{"formula": "gamma-SeO2", "xc": "r2SCAN", "remark": "signs depend on the cell's orientation", "NLO coefficient d33 [pm/V]": 6.45, "NLO coefficient d31 [pm/V]": 6.05, "NLO coefficient d32 [pm/V]": 1.53}